DFT results

## In3Al4P5As2 in Cm, +3.6% shear strain between [001] and [010]
PET-MAD-S 1.6+D3(BJ) (machine-learned potential) results
total energy per atom referenced to zero strain: 4.501 meV/atom
shear stress: 1.728 GPa

## SnSi3O8 in P2/m, -1.5% uniaxial strain along [001]
rigid-ion Morse (force field) results
total energy per atom referenced to zero strain: 2.140 meV/atom
stress along the uniaxial loading direction (positive for tension): -4.967 GPa